{"formula": "Nb2 O6 Sr1 Ta2", "sg": "P4/mmm", "case": "Ti_Ta, 1/6 substitution", "xc": "r2SCAN+D3(BJ)", "density of states within about 0.4 eV of the Fermi energy [states/eV per atom]": 0.214}
{"formula": "Hf5TaRu6", "sg": "Immm", "case": "neutral Hf-on-Ru antisite (next to 6 Hf, 6 Ru and 2 Ta), 24-atom cell", "xc": "HSE06 hybrid DFT", "density of states within about 0.4 eV of the Fermi energy [states/eV per atom]": 0.349}
{"formula": "Zr6CN5", "sg": "C2/m", "case": "As substituting for N (site 2 of 3), 20% As", "xc": "revTPSS", "density of states within about 0.4 eV of the Fermi energy [states/eV per atom]": 0.293}
{"formula": "Ni4 Rh1 Sc1", "sg": "F-43m", "xc": "DFT-LDA", "density of states within about 0.4 eV of the Fermi energy [states/eV per atom]": 1.661, "spin polarization around the Fermi energy [%]": -7.50, "maximum site-projected spin moment [Bohr magnetons]": 0.122}
{"formula": "Al6 Ga2 N5 P3", "sg": "Cm", "xc": "DFT (PBEsol)", "density of states within about 0.4 eV of the Fermi energy [states/eV per atom]": 0.113}
{"formula": "Nb1 S3 Se5 W3", "sg": "Pm", "case": "neutral V_Se (site 4 of 5), 24-atom simulation cell", "xc": "rVV10", "remark": "doubtful: the average over energy may be far from the value at the Fermi level itself, and can even change the other way", "density of states within about 0.4 eV of the Fermi energy [states/eV per atom]": 0.218}
{"formula": "Al4 In2 N3 P3", "sg": "Cm", "xc": "r2SCAN+D4", "density of states within about 0.4 eV of the Fermi energy [states/eV per atom]": 0.082}
{"formula": "Ti3Al", "sg": "I4/mmm", "case": "neutral B interstitial, 36-atom cell", "xc": "r2SCAN+rVV10", "density of states within about 0.4 eV of the Fermi energy [states/eV per atom]": 0.953}
{"formula": "Ag1 Ga2 Rh2", "sg": "P4/mbm", "xc": "HSEsol", "density of states within about 0.4 eV of the Fermi energy [states/eV per atom]": 0.302}
{"formula": "Ba2 Pd1 Rh3 Sb4", "sg": "P-4m2", "case": "neutral V_Sb (site 3 of 3), 30-atom simulation cell", "xc": "r2SCAN+SOC", "density of states within about 0.4 eV of the Fermi energy [states/eV per atom]": 0.544}
{"formula": "Cu2 Zn1 Zr1", "sg": "Fm-3m", "xc": "rMS-RPBEl", "density of states within about 0.4 eV of the Fermi energy [states/eV per atom]": 0.365}
{"formula": "C3 Ta4 V2", "sg": "P3m1", "case": "Nb_Ta (site 3 of 4), 1/16 substitution", "xc": "HSE06 hybrid DFT", "density of states within about 0.4 eV of the Fermi energy [states/eV per atom]": 0.272}
{"formula": "Al3 Pt2", "sg": "P-3m1", "xc": "GAM", "density of states within about 0.4 eV of the Fermi energy [states/eV per atom]": 0.208}
{"formula": "Ag7 Au3", "sg": "P-1", "case": "Ni_Au (next to 10 Ag and 2 Au), 1/9 substitution", "xc": "DFT (PBEsol)", "density of states within about 0.4 eV of the Fermi energy [states/eV per atom]": 0.291}
{"formula": "Mg1 Ni2", "sg": "Fd-3m", "case": "Co_Ni, 1/16 substitution", "xc": "HSE06 hybrid DFT", "density of states within about 0.4 eV of the Fermi energy [states/eV per atom]": 0.266, "spin polarization around the Fermi energy [%]": 2.51, "maximum site-projected spin moment [Bohr magnetons]": 1.844}
{"formula": "Pd1 Ru1 Si3 W1", "sg": "Pmm2", "xc": "DFT-LDA", "density of states within about 0.4 eV of the Fermi energy [states/eV per atom]": 0.265}
{"formula": "O5 Sc6", "sg": "C2/m", "xc": "HSE06 hybrid DFT", "density of states within about 0.4 eV of the Fermi energy [states/eV per atom]": 0.394}
{"formula": "Ag2 Hf1 V2", "sg": "Cmcm", "xc": "HSE06 hybrid DFT", "density of states within about 0.4 eV of the Fermi energy [states/eV per atom]": 0.558}
{"formula": "Cu1 Ge2 Mn1 Y1", "sg": "I-4m2", "case": "neutral Ge_Mn, 25-atom simulation cell", "xc": "r2SCAN meta-GGA", "density of states within about 0.4 eV of the Fermi energy [states/eV per atom]": 0.375, "spin polarization around the Fermi energy [%]": -33.47, "total spin moment per cell [Bohr magnetons]": 13.58, "maximum site-projected spin moment [Bohr magnetons]": 3.526}
{"formula": "Al4 Ba7 Ge9", "sg": "Fmm2", "case": "Cd_Al (4-fold site), 1/8 substitution", "xc": "HSE12s", "density of states within about 0.4 eV of the Fermi energy [states/eV per atom]": 0.271}
{"formula": "Ba3 In4 Ir4", "sg": "I-42m", "case": "neutral V_Ba, 33-atom simulation cell", "xc": "DFT (PBEsol)", "density of states within about 0.4 eV of the Fermi energy [states/eV per atom]": 0.671}
{"formula": "Fe4 Mn1 Sc1", "sg": "F-43m", "case": "neutral Fe_Mn, 24-atom simulation cell", "xc": "r2SCAN+rVV10", "density of states within about 0.4 eV of the Fermi energy [states/eV per atom]": 1.090, "spin polarization around the Fermi energy [%]": -55.11, "total spin moment per cell [Bohr magnetons]": 50.47, "maximum site-projected spin moment [Bohr magnetons]": 3.822}
{"formula": "Cu1 O2 S1 Sr2", "sg": "Immm", "xc": "vdW-DF-C09", "density of states within about 0.4 eV of the Fermi energy [states/eV per atom]": 0.157}
{"formula": "C2 Hf4 Se1 Sn1", "sg": "P-6m2", "xc": "HSE06 hybrid DFT", "density of states within about 0.4 eV of the Fermi energy [states/eV per atom]": 0.249}